First-principles data

Nb1 Se2 in No. 205; GFN1-xTB (tight binding); density of states within about 0.4 eV of the Fermi level: 2.261 states/eV per atom; shear modulus (Hill average): 23.69 GPa; Young's modulus (Hill average): 63.47 GPa; energy relative to the octahedral (1T) structure: 29.96 meV/atom; Poisson's ratio (Hill average): 0.340; longitudinal speed of sound in a polycrystal: 3.687 km/s
Ba3 O3 S4 Ta2 in No. 173; optB86b-vdW; density of states within about 0.4 eV of the Fermi level: 0.304 states/eV per atom
Cu4 Ga1 In1 Zr10 in No. 65; vdW-DF3-opt2; density of states within about 0.4 eV of the Fermi level: 0.895 states/eV per atom
O7 Sc2 Sr3 in No. 139, +1.5% equibiaxial strain in (001); SOGGA; density of states within about 0.4 eV of the Fermi level: 0.901 states/eV per atom; energy relative to the unstrained cell: 4.380 meV/atom; mean in-plane stress, positive in tension: 3.369 GPa
Au8 Mg3 in No. 12; r2SCAN+SOC; density of states within about 0.4 eV of the Fermi level: 0.262 states/eV per atom
Ge1 Ir2 Si1 Zr1 in No. 107; r2SCAN; density of states within about 0.4 eV of the Fermi level: 0.338 states/eV per atom
Fe1 Mn1 Si2 Y1 in No. 22, under 6 GPa pressure; SOGGA; density of states within about 0.4 eV of the Fermi level: 0.734 states/eV per atom; spin polarisation near the Fermi level: -34.43 %; largest spin moment on one atom: 1.857 μB
Co3 Si1 in No. 221, non-spin-polarized; HSE06; density of states within about 0.4 eV of the Fermi level: 0.728 states/eV per atom
As3 Hf1 La1 Zn1 in No. 11, +2.4% [001] uniaxial strain; MS-B86bl; density of states within about 0.4 eV of the Fermi level: 0.130 states/eV per atom
Co6 Hf1 Si6 Zr2 in No. 12, +1.8% shear, axes [010] and [001]; PBEsol; density of states within about 0.4 eV of the Fermi level: 0.572 states/eV per atom; energy relative to the unstrained cell: 1.896 meV/atom; shear stress: 2.570 GPa
LuB12 in Fm-3m; HSE06; density of states within about 0.4 eV of the Fermi level: 0.064 states/eV per atom
Au6 Ga1 Zn1 in No. 69; PBEsol; density of states within about 0.4 eV of the Fermi level: 0.280 states/eV per atom
Ti5MoFe6 in Immm, +2.4% uniaxial strain along [100]; r2SCAN (remark: doubtful); density of states within about 0.4 eV of the Fermi level: 0.629 states/eV per atom; spin polarisation near the Fermi level: 46.05 %; largest spin moment on one atom: 1.246 μB
Bi8 Ni1 Rh2 Zn1 in No. 139; HSE03; density of states within about 0.4 eV of the Fermi level: 0.313 states/eV per atom
Mo3 O8 Pb1 in No. 71; r2SCAN; density of states within about 0.4 eV of the Fermi level: 0.273 states/eV per atom; spin polarisation near the Fermi level: 80.03 %; largest spin moment on one atom: 1.505 μB
Ca4 Co3 Ir3 Pb2 in No. 166, +3% equibiaxial strain in (0001); vdW-DF; density of states within about 0.4 eV of the Fermi level: 0.989 states/eV per atom; spin polarisation near the Fermi level: -41.49 %; largest spin moment on one atom: 1.394 μB